Simulation summary

With rev-vdW-DF2, we obtain for CH3OH adsorbate on Rh(111) with a preadsorbed Me-amd density of 2.5 nm⁻² (1.57 nm² cell, Me-amd: N,N'-dimethylacetamidinate) a net Bader charge on the adsorbate of -0.09 e, a work function change on adsorption of 0.16 eV and a highest harmonic wavenumber of the adsorbate of 3316 cm-1. With rev-vdW-DF2, we obtain for CCHCHCHCHC adsorbed on Al/Ru-terminated RuAl(110) a net Bader charge on the adsorbate of -1.72 e, a work function change on adsorption (one adsorbate per 1.01 nm²) of -0.62 eV and a highest harmonic wavenumber of the adsorbate of 3032 cm-1. Calculations on NH2* on bixbyite Y2O3(111) fluorinated to 9.3 F per nm² (coverage 0.52 × 10¹⁴ cm⁻², molecular state) with r2SCAN+rVV10 (remark: one of several forms of this termination) yield a net Bader charge on the adsorbate of 0.05 e, a vacuum level shift on adsorption of -0.45 eV and a magnitude of the adsorbate's Hirshfeld spin moment of 0.94 μB. Calculations on atomic Ni adsorbed on Al/Ni-terminated NiAl(110) precovered with 4.3 Al(CH3) per nm² (slab cell with a surface area of 0.94 nm²) with rev-vdW-DF2 yield a net Bader charge on the adsorbate of -2.47 e, a work function change on adsorption of 0.31 eV and a highest harmonic wavenumber of the adsorbate of 214 cm-1. Calculations on SiHCl2 adsorbed on Si-terminated IrSi(011) (b < a < c) precovered with 8.9 Cl nm⁻² (slab cell with a surface area of 1.57 nm²) with rev-vdW-DF2 (remark: the layer rearranges into a higher form than its reference, and a lower one may exist; an adsorbed state may be short-lived) yield a net Bader charge on the adsorbate of 0.24 e, a work function change on adsorption of -0.23 eV and a highest harmonic wavenumber of the adsorbate of 1523 cm-1. Calculations on HCOOH adsorbed on Mo(110) precovered with 1.1 PhMe per nm² (slab cell with a surface area of 1.75 nm²) with rev-vdW-DF2 yield a net Bader charge on the adsorbate of -1.03 e, a work function change on adsorption of -0.16 eV and a highest harmonic wavenumber of the adsorbate of 3481 cm-1. With rev-vdW-DF2, we obtain for AlCl2 adsorbed on Al/Cu-terminated θ-CuAl2(101) a net Bader charge on the adsorbate of -0.03 e, a work function change on adsorption (one adsorbate per 1.41 nm²) of 0.36 eV and a highest harmonic wavenumber of the adsorbate of 510 cm-1. Calculations on SiH4 on Si-terminated tetragonal MoSi2(112) in the presence of preadsorbed iodine (5.6 × 10¹⁴ atoms/cm²) (slab cell with a surface area of 1.24 nm²) with rev-vdW-DF2 (remark: the surface itself rearranges; the search may have missed a lower arrangement of the layer) yield a net Bader charge on the adsorbate of -0.03 e, a work function change on adsorption of 0.03 eV and a highest harmonic wavenumber of the adsorbate of 2180 cm-1. With rev-vdW-DF2, we obtain for CH3OH adsorbed on Ru(0001) with a precoverage of 9.8 CO nm⁻² (slab cell with a surface area of 1.02 nm²) a net Bader charge on the adsorbate of 0.11 e, a work function change on adsorption of -0.58 eV and a highest harmonic wavenumber of the adsorbate of 3437 cm-1. Calculations on the ZrCl4 adsorbate on a bare (001)-oriented slab of β-Mo2N-structured tetragonal W2N (coverage 0.68 × 10¹⁴ cm⁻², molecular state) with r2SCAN+rVV10 (remark: the surface is metastable, as it has a lower form) yield a net Bader charge on the adsorbate of -0.88 e and a work function change on adsorption of -0.01 eV. With r2SCAN+rVV10, we obtain for AlMe2(OiPr) adsorbed on fluorinated bixbyite In2O3(111), with 3.4 bridging F per nm² (coverage 0.56 × 10¹⁴ cm⁻², molecular state) (remark: at best metastable, as a reacted form is lower in r2SCAN+rVV10) a net Bader charge on the adsorbate of 0.14 e and a vacuum level shift on adsorption of -0.15 eV. Calculations on ZrCl4 adsorbed on OH-terminated Si(111), with one OH on each top Si atom (coverage 0.87 × 10¹⁴ cm⁻², molecular state) with r2SCAN+rVV10 (remark: an idealized termination; at best metastable, as a reacted form is lower in r2SCAN+rVV10; some Bader basins are ill defined) yield a net Bader charge on the adsorbate of -0.04 e. With rev-vdW-DF2, we obtain for CH3CHOH adsorbed on Ir(111) with a precoverage of 2.9 PF3 nm⁻² (slab cell with a surface area of 1.03 nm²) a net Bader charge on the adsorbate of -0.02 e, a work function change on adsorption of -0.44 eV and a highest harmonic wavenumber of the adsorbate of 3518 cm-1. Calculations on AlI3 on Me-amd-precovered Al/Sc-terminated Al3Sc(111) (2.5 Me-amd/nm²) (2.03 nm² cell, Me-amd: N,N'-dimethylacetamidinate) with rev-vdW-DF2 (remark: an adsorbed state may be short-lived; it may split as it lands) yield a net Bader charge on the adsorbate of -1.24 e, a work function change on adsorption of 0.34 eV and a highest harmonic wavenumber of the adsorbate of 289 cm-1. Calculations on Co(tmeda)Cl2 adsorbed on Si-terminated CoSi2(111) precovered with 8.1 H per nm² (1.49 nm² cell, tmeda: tetramethylethylenediamine) with rev-vdW-DF2 (remark: an adsorbed state may be short-lived; it may split as it lands; the layer has a lower arrangement that the search missed) yield a net Bader charge on the adsorbate of -0.76 e, a work function change on adsorption of -0.76 eV and a highest harmonic wavenumber of the adsorbate of 3059 cm-1. Calculations on HBr on Si-terminated tetragonal WSi2(112) in the presence of preadsorbed bromine (6.4 × 10¹⁴ atoms/cm²) (slab cell with a surface area of 1.24 nm²) with rev-vdW-DF2 (remark: the surface itself rearranges; the layer has a lower arrangement that the search missed) yield a net Bader charge on the adsorbate of -0.02 e, a work function change on adsorption of 0.16 eV and a highest harmonic wavenumber of the adsorbate of 2380 cm-1. With r2SCAN+rVV10, we obtain for SiMe3Cl adsorbed on β-Si3N4(0001) with 6.0 Cl and 6.0 NH per nm² (coverage 0.67 per nm², intact) a net Bader charge on the adsorbate of 0.01 e and a vacuum level shift on adsorption of -0.32 eV. With rev-vdW-DF2, we obtain for SiH2I* on Si-terminated C54-TiSi2(111) precovered by Cl* at 10.3 nm⁻² (slab cell with a surface area of 1.36 nm²) (remark: the surface itself rearranges; the layer rearranges into a lower form than its reference; the layer has a lower arrangement that the search missed; may include a further rebuilding of the surface) a net Bader charge on the adsorbate of 0.16 e, a work function change on adsorption of -0.01 eV and a highest harmonic wavenumber of the adsorbate of 2181 cm-1. With rev-vdW-DF2, we obtain for SiH2Cl adsorbed on Si-terminated NiSi2(111) precovered with 9.5 Cl per nm² (slab cell with a surface area of 1.15 nm²) (remark: the surface itself rearranges; the layer rearranges into a higher form than its reference, and a lower one may exist) a net Bader charge on the adsorbate of 0.16 e, a work function change on adsorption of -0.06 eV and a highest harmonic wavenumber of the adsorbate of 2256 cm-1.